A neutral Se vacancy (next to 3 Ba and 3 La) in BaLa2Se3 (space group P-3m1) (24-atom cell, from the pure elements) was studied in SG4, where its formation energy equals 4.50 eV.

A neutral N-on-As antisite defect (NAs) in Ga₃AlN₃As (space group Cm, no. 8) (32-atom cell, μ_i = μ_i(pure element)) was studied in HSE06 hybrid DFT (remark: doubtful: it includes the strain energy of another functional's geometry), where its formation energy equals -2.05 eV.

A neutral Ru-on-Co antisite in ZrRuCo2B (space group P4/mmm) (30-atom cell, from the pure elements) was studied in r²SCAN+rVV10, where its formation energy equals -0.40 eV.

Within PET-OMat-S (machine-learned potential), a neutral vacant Mn site (VMn) (next to 6 Mn) in Zr₃Mn₈Ga (space group P3m1, no. 156) (36-atom cell, μ_i = μ_i(pure element)) is found to have a formation energy of 1.82 eV.